{"compound": "TaN(s) formation via TaBr₅(g) + 5 N₂H₄(g) → TaN(s) + 2 N₂(g) + 5 HBr(g) + 5 NH₃(g)", "method": "r2SCAN+rVV10//rev-vdW-DF2", "remark": "this method missed its lab check, putting depositions too far uphill", "ΔE_elec of reaction [eV]": -3.98, "Gibbs free energy of reaction at 200 °C and 1 bar partial pressure of each gas [eV]": -8.76, "Gibbs free energy of reaction at 300 °C and 1 bar partial pressure of each gas [eV]": -9.57, "Gibbs free energy of reaction at 400 °C and 1 bar partial pressure of each gas [eV]": -10.37}